{"compound": "BaLaZn2Si2", "space_group": "P-3m1", "method": "DFT-r2SCAN", "R(450 nm) [%]": 40, "R(550 nm) [%]": 39, "R(633 nm) [%]": 48, "R(650 nm) [%]": 49}